Simulation summary

1. alpha-Al₂O₃, Moᵢ center, charge +1, spin 1/2, about Ci symmetry, nucleus: O with 4 Al at 1.87 to 2.11 Å and 1 Mo at 2.14 Å, 2.14 Å from the atom with the most spin, mean of 2 alike: PBEsol on HSE06 geometries isotropic ¹⁷O hyperfine coupling a 0.59 MHz, axial ¹⁷O hyperfine coupling b (A∥ = a + 2b) -2.72 MHz, quadrupole coupling eQVzz/h of ¹⁷O 1.71 MHz, net spin on the atom (in its Voronoi cell) 0.021 electrons
2. monoclinic ZrO2 (P21/c), Cl on O's site next to Ta on Zr's site, charge -1, spin 1/2, on the O site with 3 Zr at a mean 2.09 Å, about C1 symmetry, nucleus: O with 3 Zr at 2.08 to 2.27 Å and 1 Ta at 2.16 Å, 2.16 Å from the atom with the most spin: PBEsol on HSE06 geometries (remark: this charge is never the stable one) isotropic ¹⁷O hyperfine coupling a 1.12 MHz, axial ¹⁷O hyperfine coupling b (A∥ = a + 2b) -3.73 MHz, quadrupole coupling eQVzz/h of ¹⁷O -1.93 MHz, net spin on the atom (in its Voronoi cell) 0.041 electrons